First-principles data

Calculations on Ta((CH3)3CN)(HN(CH3)2)(N(CH3)2)(NH2) adsorbed on N-terminated ε-TaN(10-11) with rev-vdW-DF2 (remark: this method missed its lab check) yield a formation energy ΔEf with respect to solid tantalum and gaseous CH4, NH3 and H2 of 1.08 eV.
Calculations on Ga-doped layered hexagonal Al0.75Sc0.25N (8.33% of cation sites, layers held flat) (clamped to the wurtzite phase's (0001) plane at +1% biaxial strain, one quasi-random Al32Sc12Ga4N48 cell) with DFT-LDA (remark: not checked against measurements) yield a lattice parameter a of 3.236 Å and a lattice constant c of 4.398 Å.
With r2SCAN + Kubo-Greenwood on PBEsol geometries, we obtain for random vacancies on the Pt sublattice of orthorhombic PtSi (platinum silicide) (Pnma) (3.0 per 100 lattice sites, or 6% of the Pt sites, atoms at rest, averaged over directions) (remark: not checked against measurements; the perfect host distorts too; part may come from the host's own distortion) a ρ_res of 86.0 μΩ-cm and a residual resistivity per unit defect concentration of 29 μΩ cm per % of sites.
With RPBE//rev-vdW-DF2, we obtain for SiH3* -> SiH2* + H* on δ-Ni2Si(100) with Ni termination, in the b < a < c setting a forward activation barrier from the adsorbed reactant of 0.37 eV.
With DFT-LDA, we obtain for vacancy-compensated Ba-doped HfO2 in the antipolar Pbca structure, 3.12% Ba on cation sites, 1.56% V_O on O sites (clamped to the polar phase's (111) plane at +1% biaxial strain, in its own lowest orientation, one quasi-random Hf31BaO63 cell) (remark: not checked against measurements) a short lattice constant of the pseudocubic cell of 4.991 Å, an intermediate pseudocubic lattice constant of 5.050 Å and a pseudocubic long-axis length of 5.223 Å.
Calculations on the gas-phase dissociative electron attachment e⁻ + InMe2(OiPr) → InMe2⁻ + OiPr with PBE0-D3(BJ)//ωB97X-D3(BJ) (remark: not checked against measurements) yield a 0 K thermochemical limit for the reaction of 2.11 eV.
With scalar-relativistic PBE0, we obtain for an isolated O⁰–Tl⁰ atom pair (lowest electronic state found, head-on collision, by centre-of-mass energy) (remark: not checked against measurements) a minimum approach distance at an energy of 1000 eV of 0.502 Å and a minimum approach distance at an energy of 3000 eV of 0.3383 Å.
With r2SCAN+rVV10, we obtain for the reaction B-O + NH3 → B-NH2 + H-O of one molecule with one B-O bond in borophosphosilicate glass with three B and two P to 14 Si (modelled as Si28B6P4O75) (at one 1.36 Å bond picked as typical, with the attacked B bonded to 3 O, and the leaving O to 1 B and 1 Si at an angle of 127° to the bond, at the transition state) (remark: the glass is a bond-switching model) an imaginary vibrational frequency with the remaining glass atoms frozen of 1002 1/cm, a B(attacked)–O(leaving) distance of 1.65 Å, a B(attacked)–N(molecule) distance of 1.55 Å, a distance between the attacking molecule's nitrogen and the transferring hydrogen of 1.46 Å and an internuclear distance r from the migrating H to the leaving-group O of 1.12 Å.
With B3LYP-D4/C-PCM with no outer waters, we obtain for the [Cu(SO4)2(H2O)4]²⁻ dianion in the aqueous phase (octahedral, doublet, ligand bound by 2 sulfuryl O; ligand, in any protonation state: sulfate) a highest ν_harm of 3817 1/cm.
Calculations on AuCu3-type YSn3 (Pm-3m) (r2SCAN structure) with LAK + Boltzmann transport with a constant relaxation time (remark: the same calculation in r2SCAN missed its lab check on Hall coefficients for a constant mean free path; the mean Hall coefficient's sign depends on the scattering that is assumed) yield a weak-field ordinary Hall coefficient at 295 K of -0.448 ×10⁻¹⁰ m³/C.
Calculations on the first intermediate in the aqueous cleavage of the Si-Si bond of SiH2(OH)-SiH2PH2 (a cluster model of phosphorus-doped silicon) by OH⁻ (3 further explicit waters, etchant at 1 mol/L, associative path; at this point: adduct) with ωB97M-V/SMD//B3LYP-D4 yield a Si(central)–Si(leaving) Wiberg index of 0.89, an intrinsic atomic orbital (IAO) charge on the Si center of 0.90 e and a partial charge on the leaving silicon from intrinsic atomic orbital analysis of 0.27 e.
Calculations on one Fe atom on free-standing monolayer 1H-MoS2 with one Mo vacancy with HSE06+rVV10 on r2SCAN+rVV10 geometries (remark: the same calculation in r2SCAN+rVV10 missed its lab check) yield a binding energy at the most stable site, relative to the free atom (positive = bound) of 7.97 eV and a lowest-energy-site energy with respect to an adatom on the pristine monolayer of -6.93 eV.
With ωB97M-V//r2SCAN+rVV10, we obtain for the reaction C11H19O2* + H* → Hthd at a full inhibitor layer of 2,2,6,6-tetramethyl-3,5-heptanedione (enol) (bound by Hthd + OH* → C11H19O2* + H2O; 1.4 per nm²) on amorphous SiO2 with 4.1 OH/nm² (1.45 nm² cell) (remark: r2SCAN+rVV10 missed its lab check on layers' densities and losses; one patch of a glass that a learned potential made; the reference surface relaxed to a lower form; the slab has a lower form) an energy barrier of 2.46 eV, a reaction energy with products adsorbed of 2.34 eV, a reaction energy including product desorption of 3.58 eV and a product desorption energy of 1.24 eV.
Calculations on an isolated Sb⁰–Cs⁰ atom pair (lowest electronic state found, the interaction energy over the bare nuclei's repulsion) with scalar-relativistic r2SCAN (remark: not checked against measurements) yield an interatomic screening function at 0.35 Å separation of 0.0868, an interatomic screening function at 0.4 Å separation of 0.0696, an interatomic screening function at 0.45 Å separation of 0.0562, an interatomic screening function at 0.5 Å separation of 0.0461, an interatomic screening function at 0.6 Å separation of 0.0308 and an interatomic screening function at 0.7 Å separation of 0.0215.
Calculations on the hcp Ru(0001) / Al2Mo-terminated R-3c Al5Mo(0001) junction (listed from the bottom up, matched at 3:1 surface cells, strained by up to 2.3%, close-packed rows parallel) with r2SCAN meta-GGA (remark: an idealized interface) yield a d_int between the lower Ru and the upper Al5Mo of 2.17 Å, an interfacial Ru-Al bond length (shortest), lower Ru and upper Al5Mo of 2.62 Å and an interfacial Ru-Mo bond length (shortest), lower Ru and upper Al5Mo of 2.83 Å.
Calculations on a Zn atom (bonded to 4 O; 2.97 Å from the defect) at an O vacancy holding two H (charge +2; as one H on metal and a hydroxyl; the missing O was bonded to 1 In, 1 Ga and 1 Zn; nearest metals Ga at 1.8 Å, In at 2.4 Å, Zn at 2.5 Å, Zn at 3.0 Å and Ga at 3.6 Å) in InGaZnO4 in the amorphous state with r2SCAN meta-GGA (remark: not checked against measurements; a learned potential made the glass; without the cell's charged background, about 0.2 eV higher per unit of positive charge; with the core hole its sign may differ) yield a Zn 1s BE shift (initial state only) vs. mean Zn BE of the defect-free film of 0.38 eV and a change in the atom's initial-state Zn 1s binding energy on introducing the defect of -0.07 eV.